Calculated properties

r2SCAN meta-GGA run on BaSi4O9 [P-6c2] finished: ΔHf = -3.10 eV/atom
DFT (PBEsol) run on Y2HfO5 [Cmcm] finished: ΔHf = -3.67 eV/atom